r²SCAN predicts that rhombohedral Re1 W3(0001) surface (R3̄m, No. 166) (film 5.4 angstroms in thickness) has a density of states within about 0.2 eV of the Fermi level of 0.812 states/eV per atom.
PBEsol gives Zr substituting for Al (4-fold site) in theta-Al2O3 (C2/m) (1 in 12) (remark: doubtful: it includes the strain energy of another functional's geometry) a substitution energy of 2.10 eV.
r²SCAN gives orthorhombic indium(I) bromide(010) surface (Cmcm, No. 63) (film 12.1 angstroms in thickness) (remark: doubtful: it includes the strain energy of another functional's geometry) a surface energy of 0.09 J/m2.
LDA predicts that orthorhombic Fe2 Pd1 Pt1 (Pmmm, No. 47) has a net moment of 1.58 μB/atom.